{"formula": "wurtzite ZnO with Ca on 8.33% of the cation sites", "case": "(0001) film at 0% biaxial strain, one quasi-random Zn44Ca4O48 cell, uniform polarization reversal through the layered hexagonal structure", "xc": "LDA", "remark": "the same calculation in r2SCAN+rVV10 missed its lab check; real films switch at far lower fields", "forward-switching intrinsic Ec, from the steepest gradient of the energy–polarization path [MV/cm]": 28.1, "Ec,int from the path's maximum slope, backward direction [MV/cm]": 28.0}
{"formula": "free-standing graphene sheet with a six-atom vacancy (one ring), O substituted at its 6 edge sites and one NO molecule on top", "case": "translocation transition state", "xc": "rev-vdW-DF2 on r2SCAN+rVV10 geometries", "M_tot (spin) [μB]": 1}
{"formula": "reaction MoBr4(g) + 4 SiH2I2(g) → MoSi2(s) + 2 SiBr2(g) + 8 HI(g)", "xc": "optB88-vdW//rev-vdW-DF2", "remark": "this method missed its lab check, putting depositions too far uphill", "ΔE_elec of reaction [eV]": 4.71, "ΔG at 200 °C with each gas at 1 bar [eV]": 1.39, "ΔG at 300 °C with each gas at 1 bar [eV]": 0.78, "ΔG at 400 °C with each gas at 1 bar [eV]": 0.18}
{"formula": "HfZrO4", "sg": "Pc", "case": "C on O's site next to Ta on Hf's site, polar orthorhombic phase, Hf and Zr in alternate (001) planes, charge -3, at a 4-fold site of O, C1 symmetry, local vibrational mode: the only one", "xc": "r2SCAN", "remark": "its lab check passed, but had no case like this", "harmonic vibrational frequency [cm-1]": 853, "ω_harm (¹²C → ¹³C at the defect's C) [cm-1]": 826}